Simulation summary

According to PBE, the (0001) surface of Ba2As in P-3m1 has a γ_surf of 0.19 J/m2.